Calculated properties

According to r2SCAN+rVV10, Cs2Ni3In5 [P6/mmm] has a volumetric mass density of 4.92 g/cm³, a cohesive energy of 3.16 eV per atom and a density of states at the Fermi level of 0.379 per eV per atom.
According to r2SCAN+rVV10, LaC9 [Amm2] has a volumetric mass density of 3.69 g/cm³, an energy relative to competing phases of 30 meV per atom, a cohesive energy of 7.45 eV per atom and a density of states at the Fermi level of 0.21 per eV per atom.
At the r²SCAN level, Li4TaN3 [Ibca, No. 73] shows a volumetric mass density of 5.00 g/cm³, an energy relative to competing phases of -32 meV per atom and a cohesive energy of 4.63 eV per atom.
According to r²SCAN, La8Bi7O28(AsO4) [P2] has a volumetric mass density of 7.41 g/cm³, an energy relative to competing phases of 33 meV per atom and a cohesive energy of 5.14 eV per atom.
According to r²SCAN, NaNbO2 [P63/mmc] has a volumetric mass density of 5.64 g/cm³, an energy relative to competing phases of -88 meV per atom and a cohesive energy of 5.76 eV per atom.
According to r²SCAN, TlZr3Te2 [P4/mmm, No. 123] has a volumetric mass density of 7.66 g/cm³, an energy relative to competing phases of 102 meV per atom, a cohesive energy of 4.59 eV per atom and a density of states at the Fermi level of 0.74 per eV per atom.
At the r²SCAN level, ErSi (erbium monosilicide) [Cmcm, No. 63] shows a volumetric mass density of 7.79 g/cm³, an energy relative to competing phases of -69 meV per atom and a density of states at the Fermi level of 0.45 per eV per atom. As measured, it has a density of 7.852 g/cm³ (TlI type, X-ray).
According to r²SCAN, TaCo2Ir [I4/mmm, No. 139] has a volumetric mass density of 15.57 g/cm³, an energy relative to competing phases of 33 meV per atom, a cohesive energy of 6.43 eV per atom and a density of states at the Fermi level of 0.55 per eV per atom.
According to r2SCAN+rVV10, Ti2Si3Se [Cmcm, No. 63] has a volumetric mass density of 4.74 g/cm³, an energy relative to competing phases of 2 meV per atom, a cohesive energy of 5.27 eV per atom and a density of states at the Fermi level of 0.20 per eV per atom.
At the r²SCAN level, NaZr8TaC8Sb2 [P3m1, No. 156] shows a volumetric mass density of 7.06 g/cm³, an energy relative to competing phases of 27 meV per atom, a cohesive energy of 6.92 eV per atom and a density of states at the Fermi level of 0.29 per eV per atom.
According to r²SCAN, Ba2Sr2CuAsS3 [P63/mmc, No. 194] has a volumetric mass density of 4.50 g/cm³, an energy relative to competing phases of 20 meV per atom and a cohesive energy of 4.51 eV per atom.
According to r²SCAN, Tl3Hf7TaSb4S24 [P312, No. 149] has a volumetric mass density of 4.90 g/cm³ and a cohesive energy of 4.78 eV per atom.
According to r²SCAN, Cu2ZnSiTe4 [Pc, No. 7] has a volumetric mass density of 5.71 g/cm³, an energy relative to competing phases of 13 meV per atom and a cohesive energy of 3.10 eV per atom. Experimentally, Cu2ZnSiTe4 (stannite, I-42m) has a density of 5.77 g/cm³ (300 K, X-ray).
According to r2SCAN+rVV10, Mn2Sc2SiO12 [P-1] has a volumetric mass density of 2.57 g/cm³, an energy relative to competing phases of 280 meV per atom and a cohesive energy of 5.38 eV per atom.
At the r2SCAN+rVV10 level, RbSc15Te16 [P-3m1, No. 164] shows a volumetric mass density of 5.51 g/cm³, an energy relative to competing phases of 58 meV per atom, a cohesive energy of 4.55 eV per atom and a density of states at the Fermi level of 0.66 per eV per atom.
At the r²SCAN level, Y2Mn2O7 [Fd-3m] shows a volumetric mass density of 5.47 g/cm³, an energy relative to competing phases of -76 meV per atom and a cohesive energy of 6.09 eV per atom.
At the r²SCAN level, A15 Nb3In shows a volumetric mass density of 8.75 g/cm³, an energy relative to competing phases of 33 meV per atom, a cohesive energy of 5.48 eV per atom and a density of states at the Fermi level of 1.62 per eV per atom.
According to r2SCAN+rVV10, BaScSi3 [P6/mmm, No. 191] has a volumetric mass density of 3.75 g/cm³, an energy relative to competing phases of 213 meV per atom, a cohesive energy of 4.60 eV per atom and a density of states at the Fermi level of 0.56 per eV per atom.
According to r²SCAN, BeSi4O9 [C2, No. 5] has a volumetric mass density of 2.66 g/cm³, an energy relative to competing phases of 22 meV per atom and a cohesive energy of 6.40 eV per atom.
According to r²SCAN, LiHf6Zr10O29N [P1, No. 1] has a volumetric mass density of 7.27 g/cm³ and a cohesive energy of 7.41 eV per atom.
At the r²SCAN level, Mn2FeRh3Sb2 [P-4m2, No. 115] shows a volumetric mass density of 9.97 g/cm³, an energy relative to competing phases of 96 meV per atom, a cohesive energy of 4.42 eV per atom and a density of states at the Fermi level of 0.25 per eV per atom.
According to r²SCAN, Fe3GaSb [P-6m2, No. 187] has a volumetric mass density of 7.89 g/cm³, a cohesive energy of 3.90 eV per atom and a density of states at the Fermi level of 0.463 per eV per atom.
According to r²SCAN, NiP2 (nickel diphosphide) [Pbca, No. 61] has a volumetric mass density of 4.92 g/cm³, an energy relative to competing phases of -56 meV per atom, a cohesive energy of 4.24 eV per atom and a density of states at the Fermi level of 0.03 per eV per atom. Experimentally, NiP2 (phase not stated) has a density of 4.7 g/cm³ (synthesised at 65 kbar).
At the r²SCAN level, La2Ir [R-3m, No. 166] shows a volumetric mass density of 7.91 g/cm³, a cohesive energy of 5.68 eV per atom and a density of states at the Fermi level of 0.931 per eV per atom.
At the rev-vdW-DF2 level, AgZn8Sb16F63 [Cm, No. 8] shows a volumetric mass density of 4.76 g/cm³.
According to r²SCAN, LiMgAl3Si9O24 [R3, No. 146] has a volumetric mass density of 1.86 g/cm³, an energy relative to competing phases of 103 meV per atom and a cohesive energy of 6.24 eV per atom.
According to HSE, Ag23Hg(AsO4)7(SO4) [P1, No. 1] (spin polarisation off) has a volumetric mass density of 6.45 g/cm³.
According to r²SCAN, Zn4AsS2Br [I-4, No. 82] has a volumetric mass density of 4.55 g/cm³, an energy relative to competing phases of 21 meV per atom and a cohesive energy of 2.72 eV per atom.
According to r2SCAN+rVV10, GdFeSb17As5S36 [P1] has a volumetric mass density of 4.36 g/cm³, an energy relative to competing phases of 33 meV per atom and a cohesive energy of 3.40 eV per atom.
At the r²SCAN level, Li2Mg3SnP4 [P-3m1] shows a volumetric mass density of 2.69 g/cm³, an energy relative to competing phases of 89 meV per atom and a cohesive energy of 3.13 eV per atom.
According to r²SCAN, Fe15Co12Cu2Ga3 [R-3m] has a volumetric mass density of 8.30 g/cm³, an energy relative to competing phases of 84 meV per atom, a cohesive energy of 4.59 eV per atom and a density of states at the Fermi level of 0.54 per eV per atom.
At the r2SCAN+U+rVV10 level, Bi10MnTe7 [P-3m1, No. 164] shows a volumetric mass density of 8.26 g/cm³ and a density of states at the Fermi level of 0.03 per eV per atom.